DFT results

| formula | symmetry | system | theory | result |
|---|---|---|---|---|
| Ga₃AlN₄ | P3m1, trigonal | - | DFT (PBEsol) | lattice constant a 3.164 Å; lattice constant c 10.28 Å; density 5.444 g/cm³; mean distance to the nearest neighbour 1.924 Å; shortest distance from Ga to its first shell of neighbours 1.936 Å; longest distance from Ga to its first shell of neighbours 1.959 Å |
| PdCoSe2 | R-3m | -2.4% biaxial strain in the (0001) plane | DFT (PBE) | lattice constant a 3.308 Å; lattice constant c 22.73 Å; density 7.476 g/cm³; mean distance to the nearest neighbour 2.367 Å; shortest distance from Pd to its first shell of neighbours 2.421 Å; longest distance from Pd to its first shell of neighbours 2.421 Å |